| formula | space group | case | functional | remark | result |
|---|---|---|---|---|---|
| Cr3Si-type AlMo3 | - | neutral aluminum vacancy, Mo-rich limit, 32-atom supercell | PBEsol | - | E_f 2.9 eV |
| Ge5SiSn2 | Ima2 | - | PBE | - | mean interatomic distance between silicon and its 4 nearest neighbouring atoms 2.516 Å |
| GaBNSb | R3m | (11-20) surface, 5.2 Å film | SevenNet-l3i5 (machine-learned potential) | - | surface energy γ 0.2 J/m2 |
| cubic zirconium nitride (110) surface | - | d_slab = 6.4 Å | LDA | - | surface energy γ 3.1 J/m2 |
| Fe3Ni2 | Immm | - | MEAM (force field) | doubtful: it relaxed to a cell whose proportions differ from the given one's by over 8%; without LO-TO splitting | highest optical phonon frequency at Γ 300 1/cm |
| TaNbC | P3m1 | neutral C vacancy, 27-atom cell, from the pure elements | PET-OMat-S (machine-learned potential) | - | E_f 2.7 eV |
| zinc-blende aluminum phosphide (110) surface | - | d_slab = 7.7 Å | PBEsol+D3(BJ) | - | ionization energy 6.0 eV |
| Al2C3Ti5 MAX phase | - | niobium at the titanium position (site 1 of 3), 1 out of 20 | r2SCAN | doubtful: it includes the strain energy of another functional's geometry | substitution energy E_sub 0.3 eV |
| AsGa3P2 | I-4m2 | - | SevenNet-l3i5 (machine-learned potential) | - | V/N 22 Å³/atom |
| Y2Ga3Al3N8 | Pm | - | PET-OMat-S (machine-learned potential) | - | bulk modulus B0 147 GPa |
| orthorhombic dicalcium stannide (001) surface | - | d_slab = 4.8 Å | PBE | - | surface energy γ 0.8 J/m2 |
| CuO2Sn | P4mm | atomically thin sheet, 1L | LDA | - | cleavage energy Ecl 0.4 J/m2 |
| C2NbV (11-20) surface | P-6m2 | d_slab = 7.6 Å | r2SCAN | - | D(E) averaged from about 0.2 eV below to about 0.2 eV above EF 0.677 states/eV per atom |
| HfO4Zr (100) surface | I-4m2 | d_slab = 6.0 Å | PBEsol | - | calculated direct gap Eg,dir 3.802 eV |
| MnRb2S2 | Ibam | copper at the manganese position, 1 out of 6 | r2SCAN | not the ground state | substitution energy E_sub 1.9 eV |
| Cl9Cs3P2 | P-3m1 | neutral phosphorus vacancy, 28-atom host supercell | vdW-DF-C09 | - | max. atomic spin moment ms 0.306 Bohr magnetons |
| CdPb2Cl6 | P-31m | - | PET-OMat-S (machine-learned potential) | - | Hill-averaged shear modulus GH 10.84 GPa; E_Hill 29.25 GPa; second-order elastic constant C11 48.39 GPa; second-order elastic constant C12 28.42 GPa; second-order elastic constant C13 26.02 GPa; second-order elastic constant C33 37.34 GPa |
| MgZn4O5 | R3m | neutral O vacancy (site 4 of 5), 30-atom cell | PBEsol | - | average outward displacement of the defect's nearest neighbors -0.070 Å; maximum host-atom displacement 0.275 Å |
| TiTaC2 | R-3m | (11-20) surface, 9.3 Å film | PET-OMAD-S (machine-learned potential) | - | surface energy γ 3.9 J/m2 |
| AgCl2Li | C2/m | - | PBE | - | lattice parameter along the a axis 12.68 Å; b-axis lattice constant 3.795 Å; c lattice constant 6.748 Å |
| Ga2SSe | P-6m2 | tin at the gallium position (next to 1 Ga and 3 Se), 1 out of 16 | PBE+D3(BJ) | doubtful: the moment doesn't fit the electron count, so bands are partly filled on this k-mesh | calculated maximum gap around the Fermi energy 0.702 eV; calculated ε(lowest unoccupied) − ε(highest occupied) 0.000 eV |
| AsGa3N2 | I-4m2 | - | PBE | - | D(E) averaged from about 0.2 eV below to about 0.2 eV above EF 0.095 states/eV per atom |
| Ge3Si5Sn6 | P1 | aluminum at the tin position (site 5 of 6), 1 out of 12 | r2SCAN+rVV10 | doubtful | D(E) averaged from about 0.4 eV below to about 0.4 eV above EF 0.092 states/eV per atom |
| InSb | - | (110) film, about 11 Å thick, with Bi for the outermost Sb | PBEsol | - | electron affinity (EA) 3.7 eV |